LAK on r²SCAN geometries gives a Ga atom (neighbours O at 1.84, 1.86, 1.91 and 1.93 Å; nearest metal Ga at 3.23 Å; 4.41 Å from the defect) at an O vacancy (charge +1; the missing O was bonded to 3 In and 1 Ga; nearest metals Ga at 1.8 Å, In at 2.3 Å, In at 2.6 Å, In at 2.7 Å and Ga at 3.6 Å) in non-crystalline In-Ga oxide of metal composition In:Ga = 1:1 (remark: a learned potential made the glass; this form is never the stable one in HSE06) a local s spin magnetization inside the PAW sphere of 0.005 electrons, a l = 1 projected spin population in the atom's PAW augmentation sphere of 0.005 electrons and a spin-up minus spin-down d occupation in the atom's PAW sphere of 0.002 electrons.
HSE06 on r²SCAN geometries gives an In atom (neighbours O at 2.13, 2.16, 2.18, 2.20, 2.24 and 2.42 Å; nearest metal Zn at 3.27 Å; 3.95 Å from the defect) at an O vacancy holding one H (charge 0; as H on metal; the missing O was bonded to 2 In and 1 Ga; nearest metals Ga at 1.7 Å, In at 2.6 Å, Ga at 2.9 Å, Zn at 3.2 Å and Ga at 3.5 Å) in low-density amorphous structure of InGaZnO4 at 5.53 grams per cubic centimetre (remark: a learned potential made the glass; it may ionize in a larger cell; this form is never the stable one in HSE06) a local s spin magnetization inside the PAW sphere of 0.006 electrons, a l = 1 projected spin population in the atom's PAW augmentation sphere of 0.002 electrons and a spin-up minus spin-down d occupation in the atom's PAW sphere of 0.000 electrons.
HSE06 on r²SCAN geometries gives an In atom (neighbours O at 2.08, 2.11, 2.11, 2.14, 2.26 and 2.27 Å; nearest metal Ga at 3.08 Å; 5.13 Å from the defect) at an O vacancy holding one H (charge 0; as H on metal; the missing O was bonded to 1 In, 1 Ga and 1 Zn; nearest metals Zn at 1.8 Å, Ga at 1.8 Å, In at 2.5 Å, Ga at 3.1 Å and Zn at 3.2 Å) in amorphous In-Ga-Zn oxide (In:Ga:Zn = 1:3:2) (remark: a learned potential made the glass; this form is never the stable one in HSE06) a local s spin magnetization inside the PAW sphere of 0.002 electrons, a l = 1 projected spin population in the atom's PAW augmentation sphere of 0.002 electrons and a spin-up minus spin-down d occupation in the atom's PAW sphere of 0.001 electrons.
DFT-r2SCAN predicts that a Zn atom (neighbours O at 1.91, 1.94, 1.97 and 2.02 Å; nearest metal Ga at 2.97 Å; 4.32 Å from the defect) at an O vacancy (charge +1; the missing O was bonded to 2 Ga and 1 Zn; nearest metals Ga at 1.8 Å, Zn at 2.4 Å, Ga at 3.0 Å, Ga at 3.1 Å and Ga at 3.2 Å) in non-crystalline Ga-Zn oxide of metal composition Ga:Zn = 2:1 (remark: a learned potential made the glass; this form is never the stable one in HSE06) has a local s spin magnetization inside the PAW sphere of 0.002 electrons, a l = 1 projected spin population in the atom's PAW augmentation sphere of 0.002 electrons and a spin-up minus spin-down d occupation in the atom's PAW sphere of 0.002 electrons.
DFT-r2SCAN gives an O atom (neighbours Ga at 1.83 Å (which has 3 O), Ga at 1.85 Å (4 O), Zn at 1.92 Å (4 O); 2.79 Å from the defect) at an O vacancy (charge +1; the missing O was bonded to 1 Ga and 3 Zn; nearest metals Ga at 1.6 Å, Zn at 2.0 Å, Zn at 2.2 Å, Zn at 2.3 Å and Zn at 3.2 Å) in non-crystalline Ga-Zn oxide of metal composition Ga:Zn = 1:2 (remark: a learned potential made the glass; this form is never the stable one in HSE06) a local s spin magnetization inside the PAW sphere of 0.007 electrons and a l = 1 projected spin population in the atom's PAW augmentation sphere of 0.039 electrons.
LAK on r²SCAN geometries predicts that an In atom (neighbours O at 2.08, 2.12, 2.15, 2.22 and 2.23 Å; nearest metal Ga at 3.13 Å; 4.61 Å from the defect) at an O vacancy (charge +1; the missing O was bonded to 1 Ga and 2 Zn; nearest metals Ga at 1.7 Å, Zn at 2.0 Å, Zn at 2.1 Å, Zn at 3.0 Å and Ga at 3.5 Å) in amorphous multicomponent oxide with In, Ga and Zn cations in a mole ratio of 2:1:3 (remark: a learned potential made the glass; this form is never the stable one in HSE06) has a local s spin magnetization inside the PAW sphere of 0.002 electrons, a l = 1 projected spin population in the atom's PAW augmentation sphere of 0.001 electrons and a spin-up minus spin-down d occupation in the atom's PAW sphere of 0.001 electrons.
HSE06 on r²SCAN geometries gives an In atom (neighbours O at 2.14, 2.17, 2.18, 2.19, 2.24 and 2.32 Å; nearest metal Ga at 3.10 Å; 4.77 Å from the defect) at an O vacancy holding one H (charge 0; as H on metal; the missing O was bonded to 2 In and 1 Ga; nearest metals Ga at 1.6 Å, In at 2.2 Å, In at 2.7 Å, Ga at 3.1 Å and Ga at 3.4 Å) in non-crystalline In-Ga oxide of metal composition In:Ga = 1:2 (remark: a learned potential made the glass; this form is never the stable one in HSE06) a local s spin magnetization inside the PAW sphere of 0.003 electrons, a l = 1 projected spin population in the atom's PAW augmentation sphere of 0.002 electrons and a spin-up minus spin-down d occupation in the atom's PAW sphere of 0.001 electrons.
HSE06 on r²SCAN geometries gives an In atom (neighbours O at 2.06, 2.09, 2.09, 2.11 and 2.17 Å; nearest metal Ga at 2.99 Å; 3.77 Å from the defect) at interstitial H (charge 0; as H on metal; nearest metals Zn at 1.7 Å, Zn at 1.8 Å, In at 2.9 Å, In at 3.3 Å and In at 3.5 Å) in amorphous In-Ga-Zn oxide (In:Ga:Zn = 2:1:2) (remark: a learned potential made the glass; the structure isn't a minimum in HSE06; this form is never the stable one in HSE06) a local s spin magnetization inside the PAW sphere of -0.003 electrons, a l = 1 projected spin population in the atom's PAW augmentation sphere of -0.001 electrons and a spin-up minus spin-down d occupation in the atom's PAW sphere of 0.002 electrons.
HSE06 on r²SCAN geometries gives an In atom (neighbours O at 2.13, 2.17, 2.18, 2.19 and 2.24 Å; nearest metal Zn at 3.06 Å; 4.44 Å from the defect) at an O vacancy (charge +1; the missing O was bonded to 1 In and 3 Zn; nearest metals In at 1.9 Å, Zn at 2.0 Å, Zn at 2.1 Å, Zn at 2.3 Å and Zn at 3.4 Å) in non-crystalline In-Zn oxide of metal composition In:Zn = 1:3 (remark: a learned potential made the glass; it may ionize in a larger cell; this form is never the stable one in HSE06) a local s spin magnetization inside the PAW sphere of 0.003 electrons, a l = 1 projected spin population in the atom's PAW augmentation sphere of 0.001 electrons and a spin-up minus spin-down d occupation in the atom's PAW sphere of 0.000 electrons.
DFT-r2SCAN predicts that an In atom (neighbours O at 2.12, 2.15, 2.21, 2.27, 2.29 and 2.38 Å; nearest metal In at 3.39 Å; 5.1 Å from the defect) at an O vacancy (charge +1; the missing O was bonded to 2 Ga and 1 Zn; nearest metals Ga at 1.8 Å, Ga at 1.9 Å, Zn at 2.1 Å, Ga at 3.2 Å and In at 3.5 Å) in amorphous multicomponent oxide with In, Ga and Zn cations in a mole ratio of 10:1:1 (remark: a learned potential made the glass; it may ionize in a larger cell; this form is never the stable one in HSE06) has a local s spin magnetization inside the PAW sphere of 0.004 electrons, a l = 1 projected spin population in the atom's PAW augmentation sphere of 0.001 electrons and a spin-up minus spin-down d occupation in the atom's PAW sphere of 0.000 electrons.
DFT-r2SCAN gives a Zn atom (neighbours O at 1.93, 1.97, 2.03 and 2.08 Å; nearest metal Zn at 2.86 Å; 4.25 Å from the defect) at an O vacancy (charge +1; the missing O was bonded to 2 Ga and 1 Zn; nearest metals Ga at 1.6 Å, Ga at 1.9 Å, Zn at 2.2 Å, Zn at 3.0 Å and Zn at 3.4 Å) in non-crystalline Ga-Zn oxide of metal composition Ga:Zn = 1:5 (remark: a learned potential made the glass; the structure isn't a minimum in HSE06; this form is never the stable one in HSE06) a local s spin magnetization inside the PAW sphere of 0.002 electrons, a l = 1 projected spin population in the atom's PAW augmentation sphere of 0.002 electrons and a spin-up minus spin-down d occupation in the atom's PAW sphere of 0.001 electrons.
DFT-r2SCAN gives a Ga atom (neighbours O at 1.89, 1.91, 1.93, 1.93 and 2.01 Å; nearest metal Ga at 2.87 Å; 3.29 Å from the defect) at an O vacancy holding one H (charge 0; as H on metal; the missing O was bonded to 3 Ga; nearest metals Ga at 1.8 Å, Ga at 1.9 Å, Ga at 2.2 Å, Ga at 3.3 Å and In at 3.9 Å) in non-crystalline In-Ga oxide of metal composition In:Ga = 1:5 (remark: a learned potential made the glass; the structure isn't a minimum in HSE06; this form is never the stable one in HSE06) a local s spin magnetization inside the PAW sphere of 0.007 electrons, a l = 1 projected spin population in the atom's PAW augmentation sphere of 0.006 electrons and a spin-up minus spin-down d occupation in the atom's PAW sphere of 0.001 electrons.
HSE06 on r²SCAN geometries predicts that an H atom (neighbours Ga at 1.66 Å (which has 3 O), Ga at 1.78 Å (4 O); nearest O at 2.56 and 2.57 Å) at an O vacancy holding one H (charge 0; as H on metal; the missing O was bonded to 3 Ga; nearest metals Ga at 1.7 Å, Ga at 1.8 Å, Ga at 2.4 Å, Ga at 3.4 Å and Ga at 3.7 Å) in non-crystalline Ga-Zn oxide of metal composition Ga:Zn = 5:1 (remark: a learned potential made the glass; this form is never the stable one in HSE06) has a local s spin magnetization inside the PAW sphere of 0.001 electrons.
LAK on r²SCAN geometries gives an O atom (neighbours Zn at 1.97 Å (which has 4 O), Zn at 2.04 Å (4 O), Zn at 2.07 Å (4 O), In at 2.12 Å (4 O); 3.04 Å from the defect) at an O vacancy (charge +1; the missing O was bonded to 4 In; nearest metals In at 2.1 Å, In at 2.3 Å, In at 2.4 Å, In at 2.4 Å and Zn at 3.3 Å) in non-crystalline In-Zn oxide of metal composition In:Zn = 1:1 (remark: a learned potential made the glass; it may ionize in a larger cell; this form is never the stable one in HSE06) a local s spin magnetization inside the PAW sphere of 0.006 electrons and a l = 1 projected spin population in the atom's PAW augmentation sphere of 0.051 electrons.
LAK on r²SCAN geometries predicts that an H atom (neighbours Zn at 1.69 Å (which has 3 O), Zn at 1.74 Å (4 O), In at 2.42 Å (4 O); nearest O at 2.71 and 2.74 Å) at an O vacancy holding one H (charge 0; as H on metal; the missing O was bonded to 1 In and 3 Zn; nearest metals Zn at 1.7 Å, In at 1.9 Å, Zn at 2.1 Å, Zn at 2.6 Å and Zn at 3.5 Å) in amorphous In-Ga-Zn oxide (In:Ga:Zn = 1:1:2) (remark: a learned potential made the glass; it may ionize in a larger cell; this form is never the stable one in HSE06) has a local s spin magnetization inside the PAW sphere of 0.027 electrons.
LAK on r²SCAN geometries gives a Zn atom (neighbours O at 1.93, 1.98, 2.02 and 2.19 Å; H at 1.80 Å; nearest metal Zn at 2.85 Å; 1.8 Å from the defect) at interstitial H (charge 0; as H on metal; nearest metals Zn at 1.8 Å, Zn at 1.8 Å, Ga at 2.4 Å, Ga at 2.7 Å and Zn at 3.0 Å) in amorphous multicomponent oxide with In, Ga and Zn cations in a mole ratio of 1:3:6 (remark: a learned potential made the glass; the structure isn't a minimum in HSE06; this form is never the stable one in HSE06) a local s spin magnetization inside the PAW sphere of -0.008 electrons, a l = 1 projected spin population in the atom's PAW augmentation sphere of -0.005 electrons and a spin-up minus spin-down d occupation in the atom's PAW sphere of 0.060 electrons.